- the reaction Ru(dmbd)(CO)3(g) + 1/2 (CH3)3CNH2(g) → Ru(s) + 3/2 dmbd(g) + 3/2 CO2(g) + 1/2 HCN(g), dmbd: 2,3-dimethylbutadiene: RPBE//rev-vdW-DF2 (remark: this method missed its lab check, putting depositions too far uphill) reaction energy from total electronic energies 0.54 eV, Gibbs free energy of reaction at 200 °C and 1 bar partial pressure of each gas -0.83 eV, Gibbs free energy of reaction at 300 °C and 1 bar partial pressure of each gas -1.10 eV, Gibbs free energy of reaction at 400 °C and 1 bar partial pressure of each gas -1.36 eV
- interstitial H in amorphous InGaZnO4 of low density (5.53 g/cm³), charge -1, with H bonded to In at 1.84 Å, In at 2.30 Å, and 2.63 Å from the nearest O: r2SCAN (remark: a learned potential made the glass; this method's wavenumbers just missed their lab check) ω_max of H (harmonic) 1428 1/cm, Bader charge of the hydrogen atom -0.46 e
- amorphous SiO2 with a surface F coverage of 4.1 nm⁻², etch step (*O)SiF3 + ClF3(g) → *OClF2 + SiF4(g) (ClF3 breaking the last Si-O back bond; once the site has reacted with 1 HF), initial d(Si-F) = 1.56, 1.57, 1.57 Å and d(Si-O) = 1.61 Å at the reacting Si, 1.61 Å bond broken, cell area 1.45 nm²: HSE06-D3(BJ)//r2SCAN+rVV10 with a CCSD(T) cluster correction (remark: not checked against measurements; one patch of a glass that a learned potential made; one site of one small amorphous model; the surface is metastable, as it has a lower form) adsorption energy of the pre-reaction complex (negative if exothermic) -0.18 eV
- aqueous-phase scission of the tantalum–oxygen bond in TaO(OH)2-OTaO(OH)2 (a molecular model for Ta2O5) by H2O2 (whose oxygen–oxygen bond stays intact), 3 added explicit waters, c(etchant) = 1 mol/L, via initial addition of the new group to the metal: r2SCAN-D4/SMD//B3LYP-D4 (remark: this method missed its lab check; the metal has fewer neighbors than in many solids, so may react far more easily than its film; the metal may hold too few waters; ωB97M-V's barriers on metals are below measured ones; forms with a further bridge, which can be much lower, were left out) Gibbs free energy barrier at 25 °C (largest rise from the reactants or any preceding minimum) 59.8 kJ mol⁻¹, log10 k (Eyring, per bond, k in s⁻¹, 25 °C, 1 M etchant) 2.3
- a-HfO2 slab with 6.7 surface OH per nm², reaction O-H* + MoO2Cl2 → O-MoO2Cl* + HCl at a full inhibitor layer of butanethiol (bound by BuSH + OH* → C4H9S* + H2O; 3.3 per nm²), 10 Pa gas pressure, 1.19 nm² cell: transition-state theory on rev-vdW-DF2//r2SCAN+rVV10 (remark: not checked against measurements; from a constrained structure, not a true saddle; one patch of a glass that a learned potential made; the top may be a constrained point on the way into the layer; with estimated vibrations) log10 k_fwd (k_fwd in s⁻¹, adsorbed reactant) at 400 °C 5.7
- HBr_ads → Br_ads + H_ads on the (110) surface of molybdenum: optB88-vdW//rev-vdW-DF2 (remark: not checked against measurements) energy of reaction with all species adsorbed separately -2.56 eV
- a-Al2O3 with 7.2 F/nm², reaction Al* + 3 F* + HCOOH(g) → Al vacancy + AlF2(HCOO)(g) + HF(g) at a top Al atom (originally bonded to 2 O and 2 F), cell area 1.11 nm²: RPBE//r2SCAN+rVV10 (remark: r2SCAN+rVV10 missed its lab check on which materials etch; one patch of a glass that a learned potential made; the surface is metastable, as it has a lower form) ΔE_overall per atom removed 1.58 eV
- gas-phase dissociative ionization e⁻ + SnHMe3 → SnHMe2⁺ + CH3 + 2 e⁻: B2GP-PLYP-D3(BJ)//ωB97X-D3(BJ) (remark: not checked against measurements) thermochemical threshold E_th(0 K) 9.54 eV
- CGe3Lu5 (space group No. 193), geometry optimized at the r²SCAN level: r2SCAN + spin-orbit coupling + Boltzmann transport with a constant relaxation time (remark: the same calculation in r2SCAN missed its lab check on Hall coefficients for a constant mean free path; so anisotropic that a polycrystal's value can lie far from the mean) ordinary Hall effect (OHE) coefficient in a weak a-axis magnetic field at 295 K (negative for electrons) 10.9 ×10⁻¹⁰ m³/C, ordinary part of the weak-field Hall coefficient at 295 K for H//c (R_H < 0 if electron-like) -8.89 ×10⁻¹⁰ m³/C, low-field ordinary Hall constant at 295 K, averaged over field directions (positive if hole-like) 4.30 ×10⁻¹⁰ m³/C
- non-polar orthorhombic (Pbcn) HfO2 with Zr on 25% of the cation sites, with the dopants filling adjacent cation planes in turn, normal to the polar phase's a axis, Hf24Zr8O64 periodic cell, no epitaxial constraint, relaxed lattice: r2SCAN+rVV10 average Bader charge of Zr 2.71 e, average Bader charge of Hf 2.74 e, average Bader charge of O -1.37 e
- an isolated pair of neutral Sc and Se atoms, lowest electronic state found, head-on collision, by centre-of-mass energy: scalar-relativistic MP2 (remark: not checked against measurements) classical turning point at 1 eV 1.740 Å, classical turning point at 3 eV 1.680 Å, classical turning point at 10 eV 1.538 Å, classical turning point at 30 eV 1.318 Å, classical turning point at 100 eV 1.034 Å, classical turning point at 300 eV 0.781 Å
- (0001)-oriented β-Si3N4 with surface concentrations of 6.0 × 10¹⁴ NH2/cm² and 6.0 × 10¹⁴ NH/cm², Si atom (in Cl2Si; bonded to 2 Cl, and to 2 N of the surface) of the adsorbed product of the step N-H* + N-SiCl3* → (N)2SiCl2* + HCl (earlier: SiCl4 binds at N-H and loses Cl as HCl), adsorbate coverage of 0.67 per nm²: PBEsol ΔSCF on r2SCAN+rVV10 geometries (remark: its lab check passed, but had no case like this; the product may have lower forms) silicon 2p3/2 ionisation energy referred to the adsorbate-free surface's vacuum level after calibration against a single measured line 106.22 eV, ΔBE(Si 2p3/2) vs. the substrate peak 1.67 eV
- gas-phase dissociation MoCpH2 → MoH2 + Cp: B2GP-PLYP-D3(BJ)//ωB97X-D3(BJ) (remark: not checked against measurements) bond strength (BDE, 0 K) 3.64 eV
- gas-phase dissociation GeMe2F2 → GeMe2F + F: PBE0-D3(BJ)//ωB97X-D3(BJ) (remark: not checked against measurements) bond strength (BDE, 0 K) 5.56 eV
- missing O atom near the interface of amorphous HfO2 with amorphous SiO2, 0.3 Å into the amorphous HfO2 from interface 1, total charge +2, reaction: H in the O vacancy + H on a nearby anion → the vacancy + H2: r2SCAN + harmonic transition-state theory (remark: one path at one site in one model; may include a change elsewhere in the stack; only H's modes are counted; no tunnelling; not checked against measurements) k_f,H/k_f,D at 125 °C 2.6, k_f,H/k_f,D at 400 °C 1.9, H/D KIE for the reverse step at 125 °C 1.4, H/D KIE for the reverse step at 400 °C 1.6
- CH3* dissociation to CH2* + H* at the (111) surface of copper: harmonic transition-state theory on rev-vdW-DF2 (remark: this method missed its lab check on barriers) log10(k_f/s⁻¹) at 200 °C -0.8, log10(k_f/s⁻¹) at 300 °C 1.5, log10(k_f/s⁻¹) at 400 °C 3.2, log10 of the reverse rate constant in s⁻¹ at 300 °C, per site at unit coverages 7.4
- Al(CH2CHCH2)–N(CH3)2 bond cleavage in adsorbed Al(CH2CHCH2)(N(CH3)2), leaving Al(CH2CHCH2)* and N(CH3)2*, on the Al/Ir-terminated (110) surface of IrAl: optB88-vdW//rev-vdW-DF2 (remark: the same calculation in rev-vdW-DF2 missed its lab check) forward activation barrier from the adsorbed reactant 1.04 eV
- beta-silicon carbide, Mn-on-Si substitution, net charge: +1, number of unpaired electrons: 2: PBEsol (partly with r2SCAN force constants) + T-matrix (remark: not checked against measurements; the defect's scattering is probably a little low; a weak resonance can come from the cell's size; leaves out scattering by the defect's spin or reorientation; from a small supercell, whose images affect the defect strongly) frequency of resonant phonon scattering 6.4 THz
- amorphous Ga-Zn oxide (Ga:Zn = 5:1), O atom (neighbours Ga at 1.97 Å (which has 5 O), Ga at 1.97 Å (5 O), Ga at 2.03 Å (4 O), Zn at 2.14 Å (5 O); 2.9 Å from the defect) at an O vacancy (charge +1; the missing O was bonded to 2 Ga and 2 Zn; nearest metals Ga at 2.0 Å, Ga at 2.1 Å, Zn at 2.5 Å, Zn at 2.7 Å and Ga at 3.1 Å): LAK on r2SCAN geometries (remark: a learned potential made the glass; this form is never the stable one in HSE06) s-orbital spin population in the atom's PAW sphere 0.012 electrons, p component of the local spin magnetization in the PAW sphere 0.059 electrons
- amorphous In-Zn oxide (In:Zn = 1:1), O atom (neighbours Zn at 1.97 Å (which has 3 O), In at 2.24 Å (5 O), In at 2.28 Å (6 O), In at 2.31 Å (5 O); 2.75 Å from the defect) at an O vacancy holding one H (charge +1; as H on metal; the missing O was bonded to 2 In and 1 Zn; nearest metals Zn at 1.9 Å, In at 1.9 Å, In at 2.1 Å, Zn at 3.4 Å and Zn at 3.5 Å): HSE06 on r2SCAN geometries (remark: such values missed their lab check; a learned potential made the glass) C_Q (e²qQ/h) of ¹⁷O 4.89 MHz, quadrupolar asymmetry 0.27
- H-decorated O vacancy near the interface of amorphous HfO2 on amorphous InGaZn4O7, a-InGaZn4O7 side of interface 1, d = 1.8 Å: r2SCAN (remark: one site in one model; the passivant doesn't stay bonded at the defect; this method missed its lab check) length of the O-H bond, charge +3 1.008 Å, harmonic ν(O-H) at charge state +3 2854 1/cm, anharmonic O-H stretch vibration wavenumber, q = +3 2355 1/cm, harmonic O–deuterium stretch wavenumber, q = +3 2078 1/cm, O-D local vibrational mode (LVM) frequency with anharmonic correction, charge state +3 1824 1/cm
- Si/Rh(100) (fcc) with one Si adatom per cell, surface cell area 116 Å²: PBEsol + Boltzmann transport (remark: the same calculation in r2SCAN missed its lab check) diffuse scattering fraction 1 - p (0 for specular scattering) 0.503, resistivity size-effect coefficient per surface, Δρ × t, thick-film limit 3.37 μΩ cm nm, diffuse-scattering cross-section of a single defect 14.2 Å², defect contribution to resistivity times film thickness, relative to the clean surface and normalized to 1 defect/nm² 0.95 μΩ cm nm
- diamond cubic Si (space group Fd-3m), S on Si's site next to interstitial H, charge +1, C3v symmetry, local vibrational mode: the highest of 2, mainly a stretch of Si-H: HSE06 at r2SCAN's lattice harmonic vibrational frequency (64-site supercell, single k-point) 1960 1/cm
- a-InZnO (In:Zn = 1:2), In atom (neighbours O at 2.14, 2.16, 2.17, 2.18, 2.24 and 2.31 Å; nearest metal Zn at 3.04 Å; 4.23 Å from the defect) at interstitial H (charge 0; as H on metal; nearest metals Zn at 1.7 Å, In at 2.1 Å, In at 2.5 Å, Zn at 2.9 Å and Zn at 3.0 Å): LAK on r2SCAN geometries (remark: a learned potential made the glass; the structure isn't a minimum in HSE06; this form is never the stable one in HSE06) s-orbital spin population in the atom's PAW sphere -0.002 electrons, p component of the local spin magnetization in the PAW sphere -0.001 electrons, l = 2 spin population in the atom's PAW augmentation sphere 0.001 electrons
- HfO2 (polar orthorhombic, No. 29) doped with Lu and Nb on 12.5% and 12.5% of the cation sites respectively, zero stress, one Hf24Lu4Nb4O64 SQS supercell, coherent switching, oxygen moving across the cation planes, Pbcm pathway: r2SCAN (remark: the same calculation in r2SCAN+rVV10 missed its lab check; real films switch at far lower fields) E_c,int from the path's maximum slope, forward direction 17.7 MV/cm, intrinsic coercive field from the maximum slope of the switching path, backward 18.0 MV/cm
- a shorted capacitor of wurtzite Al0.75Y0.25N (0001) between N-ended NbN(111) electrodes, 8 cation planes thick, ordered alloy with zigzag chains of the rarer cation, rock-salt NbN strained to fit the film, abrupt single-domain model: RPBE on r2SCAN+rVV10 geometries (remark: the same calculation in HSE06 missed its lab check; the electrode is strained by up to 7.4%; an electrode reconstructed) φ_Bn at the interface where P points from the electrode into the film 1.95 eV, electron SBH at the interface on the head side of the polarization vector 1.65 eV, Φ_p (P pointing away from the interface) 0.95 eV, p-type Schottky barrier with polarisation pointing towards the interface 1.25 eV
- gas-phase dissociative electron attachment e⁻ + COF2 → FCO⁻ (much stretched) + F: CCSD(T)//ωB97X-D3(BJ) (remark: not checked against measurements) thermochemical threshold E_th(0 K) 2.81 eV
- amorphous In-Zn oxide (In:Zn = 1:3), In atom (neighbours O at 2.07, 2.10, 2.13, 2.19 and 2.27 Å; nearest metal Zn at 2.98 Å; 4.03 Å from the defect) at an O vacancy (charge +1; the missing O was bonded to 2 In and 2 Zn; nearest metals Zn at 1.8 Å, In at 2.1 Å, Zn at 2.2 Å, In at 2.9 Å and Zn at 3.0 Å): LAK on r2SCAN geometries (remark: a learned potential made the glass; it may ionize in a larger cell; this form is never the stable one in HSE06) s-orbital spin population in the atom's PAW sphere 0.001 electrons, p component of the local spin magnetization in the PAW sphere 0.001 electrons, l = 2 spin population in the atom's PAW augmentation sphere 0.000 electrons
- formation of [Sc(H3SiO4)(H2O)5]²⁺ and 2 H2O from [Sc(H2O)7]³⁺ and H3SiO4⁻ in aqueous solution, ligand, in any protonation state: silicate: r2SCAN-D4/SMD//B3LYP-D4 with 12 explicit outer waters (remark: the same calculation in ωB97M-V/SMD missed its lab check; the method's mean absolute error on like measurements is 1.9 log units) log10 of the stability constant at 25 °C 6.5
- am-Ga2O3, Ga atom (bonded to 4 O; 3.21 Å from the defect) at an O vacancy (charge +2; the missing O was bonded to 4 Ga; nearest metals Ga at 1.9 Å, Ga at 2.1 Å, Ga at 2.4 Å, Ga at 2.6 Å and Ga at 3.1 Å): HSE06 on r2SCAN geometries (remark: such values missed their lab check; a learned potential made the glass) C_Q (e²qQ/h) of ⁷¹Ga 13.4 MHz
- hydroxylated m-ZrO2(-111) slab with 4.5 bridge-bonded OH per nm² of surface, surface Zr atom (bonded to 6 O, and to Cl of the adsorbate; 1.6 Å below the adsorbate-free surface's top heavy atom) beside the adsorbed product of the step O-HfCl3* + H2O → O-HfCl2(OH)* + HCl (earlier: HfCl4 binds at O-H and loses Cl as HCl), adsorbate coverage of 0.75 per nm²: r2SCAN+rVV10 (remark: the product may have lower forms) shortest Zr-O bond distance 2.02 Å, Zr-O bond length (max) 2.31 Å, d(Zr–Cl_ads) 2.86 Å
- the aqueous equilibrium [Cu(C2H8N2)(H2O)]⁺ ⇌ [Cu(C2H8N2)(OH)] + H⁺, ligand, in any protonation state: ethylenediamine: PBE0-D3(BJ)/SMD//B3LYP-D4 with no outer waters and a literature proton hydration energy (remark: the same calculation in ωB97M-V/SMD missed its lab check; the method's mean absolute error on like measurements is 4.1 log units) acid ionization constant (pK_a) at 25 °C 12.9